| Compound | Space group | System | Functional | V/N [Å³/atom] |
|---|---|---|---|---|
| Nb6 Ti2 Zr1 | C2/m | - | hybrid DFT (HSE06) | 18.2 |
| Fe2 S3 | P2$_1$/m | - | PET-OMat-S (machine-learned potential) | 14.5 |
| C2 I4 O2 Pt2 | C2/c | pressure: 2 GPa | r²SCAN+D3(BJ) | 25.2 |
| HfNi6As | P4/mmm | - | DFT (PBEsol) | 11.7 |